DFT results

## In4GaP3Sb2 (R3m), +1.6% biaxial strain in the (11-20) plane
BLYP+D3 results
volume: 30.5 Å³/atom

## BeCu2I4 (I-42m)
r2SCAN results
volume: 29.7 Å³/atom

## Hf3Sb (Pm-3m)
BEEF-vdW results
volume: 21.6 Å³/atom

## LaZrCo2Si2 (P-3m1)
r2SCAN results
volume: 17.7 Å³/atom